compound  space group  system  functional  remark  result
PbGe8Si3  P3m1, trigonal  sheared by +1.5% between the [1-100] and [11-20] axes  r²SCAN  -  energy relative to the unstrained structure 0.694 meV/atom; tangential stress 0.722 GPa
CsRb3K2As2  P3m1, trigonal  uniaxial [0001] strain of -2%  GGA-PBEsol  -  energy relative to the unstrained structure 1.252 meV/atom; applied uniaxial stress (σ > 0 for tension) -0.517 GPa
PbCdSn2Se4  Pmmm, orthorhombic  sheared by +1.12% between the [100] and [010] axes  r²SCAN  -  energy relative to the unstrained structure 0.142 meV/atom; tangential stress 0.157 GPa
ferroelectric LiNbO3  R3c  -0.5% biaxial strain in the (0001) plane  PET-OMat-S+D3(BJ) (machine-learned potential)  -  energy relative to the unstrained structure 0.324 meV/atom; mean in-plane stress (negative in compression) -1.045 GPa
ordered Ta0.5Nb0.5Bi  Pmm2, orthorhombic  (010) biaxial strain, ε = -1%  GGA-PBEsol  -  energy relative to the unstrained structure 1.849 meV/atom; mean in-plane stress (negative in compression) -1.286 GPa
InS  Pnnm, orthorhombic  (001) biaxial strain, ε = +0.8%  r²SCAN  -  energy relative to the unstrained structure 0.790 meV/atom; mean in-plane stress (negative in compression) 0.640 GPa
BaMgPH  P63mc, hexagonal  (0001) biaxial strain, ε = -1%  PET-OMAD-S+D3(BJ) (machine-learned potential)  -  energy relative to the unstrained structure 1.371 meV/atom; mean in-plane stress (negative in compression) -1.031 GPa
Ca3ZnO4  Cmmm, orthorhombic  uniaxial [001] strain of -0.8%  r²SCAN  -  energy relative to the unstrained structure 0.370 meV/atom; applied uniaxial stress (σ > 0 for tension) -1.192 GPa
LaPtI  P-3m1, trigonal  (0001) biaxial strain, ε = +0.75%  rev-vdW-DF2  -  energy relative to the unstrained structure 0.718 meV/atom; mean in-plane stress (negative in compression) 0.496 GPa
β-PbO2  P42/mnm, tetragonal  +2.4% (100) biaxial strain, out-of-plane dimension fixed  HSE06  -  energy relative to the unstrained structure 16.70 meV/atom; mean in-plane stress (negative in compression) 7.480 GPa
ordered Sc0.5Ga0.5N  P2/m, monoclinic  (100) biaxial strain, ε = +1.2%  GGA-PBEsol  -  energy relative to the unstrained structure 3.916 meV/atom; mean in-plane stress (negative in compression) 4.936 GPa
SnC  P42/mnm  +1% uniaxial strain along [001]  r²SCAN+D3(BJ)-ATM  -  energy relative to the unstrained structure 1.314 meV/atom; applied uniaxial stress (σ > 0 for tension) 2.510 GPa
Nb2FePtSn2  I-42d, tetragonal  (100) biaxial strain, ε = +1.5%  r²SCAN  -  energy relative to the unstrained structure 7.551 meV/atom; mean in-plane stress (negative in compression) 4.199 GPa
Ag2Ga2SSe3  C2  -0.8% biaxial strain in the (001) plane  r²SCAN  -  energy relative to the unstrained structure 0.685 meV/atom; mean in-plane stress (negative in compression) -0.572 GPa
Mn3Co4Ge  I4/mmm, tetragonal  (100) biaxial strain, ε = +1.6%  HISS  doubtful  energy relative to the unstrained structure 3.971 meV/atom; mean in-plane stress (negative in compression) 2.762 GPa
L12 MnNi3  -  +2% strain along [001], no Poisson relaxation  PET-OMat-S (machine-learned potential)  -  energy relative to the unstrained structure 3.288 meV/atom; applied uniaxial stress (σ > 0 for tension) 4.618 GPa
CuNbO3  C2/m  +2% biaxial strain in the (001) plane  r²SCAN  -  energy relative to the unstrained structure 3.454 meV/atom; mean in-plane stress (negative in compression) 1.992 GPa
Cu2SiS3  Imm2, orthorhombic  (010) biaxial strain, ε = -2.25%  GGA-PBEsol  -  energy relative to the unstrained structure 9.223 meV/atom; mean in-plane stress (negative in compression) -3.913 GPa
cassiterite (SnO2)  -  uniaxial [110] strain of -0.8%  r²SCAN  -  energy relative to the unstrained structure 0.882 meV/atom; applied uniaxial stress (σ > 0 for tension) -2.950 GPa
Bi4O7  P-1  -3% biaxial strain in the (100) plane  SevenNet-l3i5 (machine-learned potential)  -  energy relative to the unstrained structure 15.14 meV/atom; mean in-plane stress (negative in compression) -5.286 GPa
HP3-SiS2  -  (100) biaxial strain, ε = +0.8%  SG4  -  energy relative to the unstrained structure 0.490 meV/atom; mean in-plane stress (negative in compression) 0.539 GPa
LaGaSe2  P21  +1% biaxial strain in the (001) plane  LDA  -  energy relative to the unstrained structure 1.808 meV/atom; mean in-plane stress (negative in compression) 1.297 GPa
MgCdSn2P2As2  P1, triclinic  uniaxial [100] strain of +3%  r²SCAN  -  energy relative to the unstrained structure 3.805 meV/atom; applied uniaxial stress (σ > 0 for tension) 1.582 GPa
BaZnO2  Cmcm, orthorhombic  (010) biaxial strain, ε = +2%  GGA-PBEsol  -  energy relative to the unstrained structure 5.950 meV/atom; mean in-plane stress (negative in compression) 3.256 GPa
GdVO4  P4/nbm, tetragonal  uniaxial [110] strain of -2%  MACE-MPA-0+D3(BJ) (machine-learned potential)  -  energy relative to the unstrained structure 2.117 meV/atom; applied uniaxial stress (σ > 0 for tension) -2.767 GPa
Li2RaGeSe4  I-42m, tetragonal  (001) biaxial strain, ε = -1.6%  PET-MAD-S 1.6 (machine-learned potential)  -  energy relative to the unstrained structure 2.180 meV/atom; mean in-plane stress (negative in compression) -0.806 GPa
LiO  C2/m, monoclinic  -3.6% strain along [010], no Poisson relaxation  r²SCAN  -  energy relative to the unstrained structure 6.261 meV/atom; applied uniaxial stress (σ > 0 for tension) -5.169 GPa
A-type La2O3  -  +1.5% strain along [1-100], no Poisson relaxation  WC  -  energy relative to the unstrained structure 2.406 meV/atom; applied uniaxial stress (σ > 0 for tension) 3.143 GPa
Ca2AsPS6  R3, rhombohedral  (0001) biaxial strain, ε = +0.5%  LDA  -  energy relative to the unstrained structure 0.345 meV/atom; mean in-plane stress (negative in compression) 0.479 GPa
In5N4P  R3m  -2.25% uniaxial strain along [0001]  GFN1-xTB (tight binding)  -  energy relative to the unstrained structure 2.541 meV/atom; applied uniaxial stress (σ > 0 for tension) -1.983 GPa
Sb2S3  P21/c, monoclinic  (010) biaxial strain, ε = -0.8%  rVV10  -  energy relative to the unstrained structure 0.716 meV/atom; mean in-plane stress (negative in compression) -0.545 GPa
half-Heusler ScPtSb  F-43m  -3% biaxial strain in the (110) plane  SCAN+rVV10  -  energy relative to the unstrained structure 32.70 meV/atom; mean in-plane stress (negative in compression) -8.676 GPa